Compound & Space group & System & Functional & Result \\
\hline
MoV2B6 & P6/mmm, hexagonal & Mn_V, 1 out of 6 & HSEsol & density of states within about 0.4 eV of the Fermi level 0.286 states/eV per atom; spin polarisation near the Fermi level 1.59 %; net spin moment of the cell 4.354 μB; largest spin moment on one atom 3.583 μB \\
La3Pd & Cmcm & neutral La vacancy (14-fold site), 24-atom cell & DFT-r2SCAN & density of states within about 0.4 eV of the Fermi level 1.267 states/eV per atom \\
Ir7Pt & Fm-3m & neutral Ir vacancy (next to 12 Ir), 32-atom cell, Ir-rich & DFT-r2SCAN & defect formation energy 1.89 eV \\
AgCoZr4(110) surface & P4/mmm, tetragonal & 4.5-Å-thick slab & DFT-r2SCAN & theoretical band gap 0.00 eV \\